a-SiO2 with a surface OH coverage of 4.1 per nm², reaction O-H* + Ru(EtCp)(NC4H4) → O-Ru(EtCp)* + pyrrole (Ru(EtCp)(NC4H4) = (ethylcyclopentadienyl)(pyrrolyl)ruthenium) at a full inhibitor layer of (dimethylamino)trimethylsilane (bound by SiMe3(NMe2) + H* → SiC3H9* + C2H7N; 2.8 per nm²), less one molecule per cell,, in-plane cell area 1.45 nm² by optB88-vdW//r2SCAN+rVV10 (remark: not checked against measurements; one patch of a glass that a learned potential made; the slab has a lower form) → adsorbed-product state energy with respect to the isolated reactants -0.50 eV, reaction energy to the fully separated products, referenced to the separated reactants 0.79 eV
amorphous HfO2 with 6.7 OH per nm², reaction O-[C3H9Si]* + ZrCl4 → O-ZrCl3* + [C3H9Si]Cl at a full inhibitor layer of (dimethylamino)trimethylsilane (bound by SiMe3(NMe2) + H* → SiC3H9* + C2H7N; 2.5 per nm²), 1.19 nm² cell, gas at 10 Pa by transition-state theory on HSE06-D3(BJ)//r2SCAN+rVV10 (remark: not checked against measurements; one patch of a glass that a learned potential made; with estimated vibrations) → common logarithm of the net per-site reaction rate in s⁻¹ at 150 °C, competition from other reactions ignored -2.7, common logarithm of the net per-site reaction rate in s⁻¹ at 250 °C, competition from other reactions ignored -0.4, common logarithm of the net per-site reaction rate in s⁻¹ at 350 °C, competition from other reactions ignored -0.5
bare W(110) slab, reaction Mo(cht)(CO)3 → C10H7MoO3* + H* (by C-H scission; Mo(cht)(CO)3 = tricarbonyl(cycloheptatriene)molybdenum) at a full inhibitor layer of pyridine (bound by pyridine → C5H4N* + ½ H2; 4.7 per nm²), 1.48 nm² periodic slab, gas held at 10 Pa by transition-state theory on r2SCAN+rVV10 (remark: not checked against measurements; the inhibitors move aside, over an unknown barrier; the reference layer relaxed to a lower form; with estimated vibrations) → log10 of the prefactor of the reaction from the adsorbed state in s⁻¹ at 250 °C 9.4, log k (base 10, k in s⁻¹) for the surface reaction from the adsorbed state at 250 °C -16.0
bare TaN(100) (cubic, distorted), reaction HfCl4 → HfCl4* (between the inhibitors) at a full inhibitor layer of 3-hexyne (bound by hexyne → C6H9* + ½ H2; 3.2 per nm²), less one molecule per cell,, 1.54 nm² periodic slab, gas held at 10 Pa by transition-state theory on rev-vdW-DF2//r2SCAN+rVV10 (remark: not checked against measurements; from a constrained structure, not a true saddle; its electronic state is in doubt; the ideal slab's distortion is peculiar to this cell; the top may be a constrained point on the way into the layer; with estimated vibrations) → Arrhenius activation energy for reaction from the adsorbed state (250 °C) 0.75 eV, log k (base 10, k in s⁻¹) for the surface reaction from the adsorbed state at 250 °C 6.3, base-10 logarithm of the reverse rate coefficient in s⁻¹ at 250 °C -12.7, log10 of the reactive uptake coefficient at 250 °C -3.7
TiN (100), bare, reaction Mo(cht)(CO)3 → Mo(cht)(CO)2* + CO* (Mo(cht)(CO)3 = tricarbonyl(cycloheptatriene)molybdenum) at a full inhibitor layer of pyridine (bound by pyridine → C5H4N* + ½ H2; 4.5 per nm²), in-plane cell area 1.78 nm² by optB88-vdW//r2SCAN+rVV10 (remark: not checked against measurements; from a constrained structure, not a true saddle) → apparent activation energy relative to the separated reactants 6.05 eV, ΔE_TS, inhibited minus uninhibited surface, each at its best site 6.90 eV
bare Cu(111) slab, reaction [C4H9N]H* + RuO4 → [C4H9N]ORuO2(OH)* at a full inhibitor layer of butylamine (bound by BuNH2 → C4H10N* + ½ H2; 6.1 per nm²), 1.48 nm² periodic slab, gas held at 10 Pa by transition-state theory on optB88-vdW//r2SCAN+rVV10 (remark: not checked against measurements; an unconfirmed saddle; with estimated vibrations) → base-10 logarithm of the reverse rate coefficient in s⁻¹ at 250 °C -1.0
bare Ru(0001) slab, (cyclopentadienyl)tris(dimethylamido)hafnium adsorbed on a full inhibitor layer of 1-octanethiol (bound by OctSH → C8H17S* + ½ H2; 5.7 per nm²), 1.57 nm² periodic slab, gas held at 10 Pa by transition-state theory on r2SCAN+rVV10 (remark: not checked against measurements; with estimated vibrations) → log10 of the equilibrium fractional coverage by the intact molecule at 250 °C, ignoring reactions -11.1
amorphous WO3 with 4.1 OH per nm² (a model of tungsten's native oxide), carrying the product of O-H* + Ru(tmm)(CO)3 → O-Ru(CO)3(tmm·H)*, reaction Ru(CO)3(tmm·H)* + H2 → RuH(CO)3* + tmm·H2, in-plane cell area 1.46 nm² by r2SCAN+rVV10 (remark: not checked against measurements; a higher saddle may lie on the way; an approximate top, which may be no true saddle; one patch of a glass that a learned potential made) → surface reaction barrier starting from the adsorbed state 1.26 eV, apparent activation energy relative to the separated reactants 1.19 eV